formula & case & functional & remark & F–Mo bond length [angstrom] & vertical offset Δz from the highest non-H atom of the pre-adsorption surface [angstrom] \\
\hline
bare α-Al2O3 (0001) substrate & F atom (in F5Mo; bonded to Mo; one of 2 alike) of the adsorbed product of the step MoF6 → MoF5* + F*, θ = 0.73 nm⁻² & r2SCAN+rVV10 & the product may have lower forms & 1.84 & 3.1 \\